Calculated properties

* Cs3H2F in Immm: HSE06 calculated smallest direct gap 3.840 eV, median energy of the optical transitions 11.32 eV, energy relative to the Cmcm structure 0.63 meV/atom
* WMo2SnSe8 in P3m1: r2SCAN+D3(BJ) formation energy -0.48 eV/atom
* SnIn₂F₆ in C2/m: PBEsol mean electron effective mass 0.52 m_e
* SnHgCuAgS₄ in I4̄: r2SCAN (remark: doubtful: the gap is so narrow that the bands may be crossed or inverted) calculated smallest direct gap 0.034 eV
* Al₂ScLaO₆ in P4/mmm, at 9 GPa: PBEsol volume 9.7 Å³/atom
* K2InH5 in P4/mmm: LDA formation energy -0.17 eV/atom
* AuSe2Br6 in P-1: r2SCAN+D4 (remark: doubtful: it includes the strain energy of another functional's geometry) formation energy -0.31 eV/atom
* GaZnY in P6̄m2: LDA (remark: doubtful: it includes the strain energy of another functional's geometry) energy relative to the P63/mmc structure 9.82 meV/atom
* Al₂B₆P₂Sb₅As in Cm: PBEsol density of states within about 0.4 eV of the Fermi level 0.153 states/eV per atom
* GaCsSe₃ in Cc: r2SCAN (remark: doubtful) mean electron effective mass 0.99 m_e
* BaSrAl4Ge4 in Cmmm, +1.5% shear strain between [100] and [001]: PET-OMat-S (machine-learned potential) (remark: doubtful: it relaxed to a cell whose proportions differ from the given one's by over 8%) energy relative to the unstrained cell 0.371 meV/atom, shear stress 0.354 GPa
* RuCo2NiAl2 in P3m1, at 7.5 GPa: r2SCAN change in volume -3.448 %
* Al₂In₃N₂P₃ in R3m: PET-MAD-S 1.6 (machine-learned potential) (remark: without LO-TO splitting) highest zone-center phonon frequency 710 cm-1
* Sn₂PbCaO₆ in Pmm2: HSE06@PBE calculated band gap 3.12 eV
* MnCoIn in I4mm: PBEsol bulk modulus 125 GPa
* In2Al3P5 in R3m, -1% biaxial strain in the (0001) plane: PBEsol calculated smallest direct gap 1.506 eV